CaAs2O6 (space group P-31m) / HSE06@PBE / computed smallest direct gap: 5.692 eV
tetragonal CsBr2F (space group P4/mmm, No. 123), +3% biaxial strain in the (001) plane / HSE06@PBE / computed smallest direct gap: 3.222 eV